Calculated properties

* β-N$_4$Si$_3$ in P6$_3$/m, P substitutional on Si, total magnetization (μB): 0 for q = -1, 1 for q = -2: r2SCAN (remark: it has rearranged away from the named sites; one charge is never the lowest (negative U); this method missed its lab check) (2-/1-) thermodynamic transition level above the valence band edge 4.53 eV, (2-/1-) thermodynamic transition level below the conduction band edge 0.46 eV
* 2H-MoTe$_2$ in P6$_3$/mmc, In substitutional on Mo: r2SCAN+rVV10 with HSE06 band edges (remark: a charge may not be stable; this method missed its lab check) (1-/0) thermodynamic transition level above the valence band edge 0.56 eV, (1-/0) thermodynamic transition level below the conduction band edge 0.62 eV, (2-/1-) thermodynamic transition level above the valence band edge 1.00 eV, (2-/1-) thermodynamic transition level below the conduction band edge 0.19 eV
* alpha-GaN, As substitutional on N paired with a missing Ga atom, total magnetization (μB): 1 for q = -2, 0 for q = -3: r2SCAN (remark: one charge would lose its carrier to a band; this method missed its lab check) (3-/2-) thermodynamic transition level above the valence band edge 2.53 eV, (3-/2-) thermodynamic transition level below the conduction band edge -0.17 eV
* rutile TiO2 in P42/mnm, La on Ti's site: HSE06 (remark: less sure for a partly filled d or f shell; the host's gap is unsure; not checked against measurements) (1-/1+) thermodynamic transition level above the valence band edge 1.00 eV, (1-/1+) thermodynamic transition level below the conduction band edge 2.41 eV
* 4H-CSi, Er substitutional on C, site 2a, first coordination shell 4 × Si, average site–Si distance 1.89 Å: HSE06 (remark: the host's gap may be too narrow; not checked against measurements; 4f levels left out) (3+/4+) thermodynamic transition level above the valence band edge 0.49 eV, (3+/4+) thermodynamic transition level below the conduction band edge 2.65 eV, (2+/3+) thermodynamic transition level above the valence band edge 1.19 eV, (2+/3+) thermodynamic transition level below the conduction band edge 1.95 eV, (1+/2+) thermodynamic transition level above the valence band edge 1.94 eV, (1+/2+) thermodynamic transition level below the conduction band edge 1.20 eV
* HfZrO4 in P-1, Cu on Zr's site, an ordered alloy: HSE06 (remark: less sure for a partly filled d or f shell; a charge may not be stable; the carriers may be the host's own; the host's gap may be too narrow; this method missed its lab check) (2+/3+) thermodynamic transition level above the valence band edge 0.62 eV, (2+/3+) thermodynamic transition level below the conduction band edge 4.83 eV
* Si-I, interstitial Ir, total magnetization (μB): 0 for q = +1, 1 for q = 0: HISS (remark: the spin is unsure; this method missed its lab check) (0/1+) thermodynamic transition level above the valence band edge 0.47 eV, (0/1+) thermodynamic transition level below the conduction band edge 0.95 eV [experimental value: Si (Fd-3m): defect level below the conduction band 0.16 eV (for Ir, donor, interstitial, tentative assignment)]
* α-quartz GeO2 in P3121, interstitial Mo: HSE06 (remark: a lower state may be missing; less sure for a partly filled d or f shell; a charge may not be stable; an unsure finite-size correction; the carriers may be the host's own; the host's gap may be too narrow; this method missed its lab check) (5+/6+) thermodynamic transition level above the valence band edge 0.23 eV, (5+/6+) thermodynamic transition level below the conduction band edge 5.63 eV
* 2H-MoS2 in P63/mmc, La on Mo's site: DD-RSH-CAM (remark: the carriers may be the host's own; not converged with the cell's size; less sure for a partly filled d or f shell; this method missed its lab check) (1-/0) thermodynamic transition level above the valence band edge 0.33 eV, (1-/0) thermodynamic transition level below the conduction band edge 1.14 eV, (2-/1-) thermodynamic transition level above the valence band edge 0.69 eV, (2-/1-) thermodynamic transition level below the conduction band edge 0.78 eV
* tetragonal rutile O$_2$Sn, S substitutional on O: DD-RSH-CAM (remark: the host's gap may be too wide) (0/4+) thermodynamic transition level above the valence band edge 2.33 eV, (0/4+) thermodynamic transition level below the conduction band edge 1.81 eV
* rhombohedral FOY in R$\bar{3}$m, Ru substitutional on Y: r2SCAN with HSE06 band edges (remark: less sure for a partly filled d or f shell; the host's gap may be too narrow) (1-/0) thermodynamic transition level above the valence band edge 3.60 eV, (1-/0) thermodynamic transition level below the conduction band edge 3.04 eV, (2-/1-) thermodynamic transition level above the valence band edge 4.51 eV, (2-/1-) thermodynamic transition level below the conduction band edge 2.12 eV, (3-/2-) thermodynamic transition level above the valence band edge 5.31 eV, (3-/2-) thermodynamic transition level below the conduction band edge 1.33 eV
* bixbyite In$_2$O$_3$ in Ia$\bar{3}$, Ni substitutional on In, site 8a, first coordination shell 6 × O, average site–O distance 2.18 Å: r2SCAN with HSE06 band edges (remark: less sure for a partly filled d or f shell; the host's gap may be too narrow; this method missed its lab check) (0/1+) thermodynamic transition level above the valence band edge 1.70 eV, (0/1+) thermodynamic transition level below the conduction band edge 0.91 eV, (1-/0) thermodynamic transition level above the valence band edge 2.06 eV, (1-/0) thermodynamic transition level below the conduction band edge 0.55 eV